DFT results

We ran DFT-PBE on a (001)-oriented surface of ε-dititanium nitride in P42/mnm (thickness t = 6.0 Å) and found that its electronic density of states near the Fermi level (within about 0.2 eV) is 1.010 states/eV per atom.
We ran DFT-PBEsol on the neutral hafnium vacancy in NaCl-type hafnium carbide (32-atom supercell, C-rich conditions) and found that its E_form is 7.5 eV.
We ran DFT-PBEsol on Be2Zn4TeS2Se3 in Cm and found that its m_e* is 0.17 m₀.
When monoclinic In2Al8P5Sb5 in Cm is calculated with HSE06@PBE, the calculated energy gap is 1.1 eV.
When a (001)-oriented surface of orthorhombic RuCoAl in Cmcm (thickness t = 4.2 Å) is calculated with DFT-PBEsol, the calculated energy gap is 0.0 eV.
When a (100)-oriented surface of tetragonal In2AlSb3 in I-4m2 (thickness t = 6.8 Å) is calculated with PBE+D3(BJ), the electron affinity χ is 4.4 eV.
When the neutral lanthanum vacancy in hexagonal La2Si3O9 in P63/m (28-atom supercell, elemental reference states) is calculated with DFT (LDA), the E_form is 15.8 eV.
When antimony incorporated on the silicon sublattice in β-silicon nitride in P63/m (1 out of 12) is calculated with RPBE (remark: doubtful: it includes the strain energy of another functional's geometry), the energy of substitution is 6.9 eV.
When trigonal InGaS2 in P-3m1 is calculated with DFT (LDA) (remark: doubtful: it includes the strain energy of another functional's geometry), the E_f is -0.6 eV/atom.
We ran DFT-PBEsol on monoclinic In3Ga3As2P4 in Cm and found that its E_f is -0.2 eV/atom.
When a (10-10)-oriented surface of rhombohedral AuInO2 in R-3m (thickness t = 5.7 Å) is calculated with DFT (r2SCAN), the electronic density of states near the Fermi level (within about 0.2 eV) is 0.624 states/eV per atom.
We ran DFT-PBE on a (110)-oriented surface of cubic zinc telluride (thickness t = 8.7 Å) and found that its surface energy σ is 0.2 J m-2. Measurements on it find a surface energy of 0.56 J/m² ((110) face, fracture energy, fracture experiments).